- BiSc4Se3 (Pmmm, No. 47), +2.4% [010] uniaxial strain, lateral dimensions fixed: GGA-PBEsol theoretical energy band gap 0.0 eV
- AlB2 (P6/mmm, No. 191), ε_[1-100] = -1%, uniaxial: MS1 theoretical energy band gap 0.0 eV
- Mg5TiZr4 (P4/mmm, No. 123), -1% (001) biaxial strain: HSE12 theoretical energy band gap 0.0 eV
- RuB (P-6m2, No. 187): optB88-vdW atomic volume 10 Å³ per atom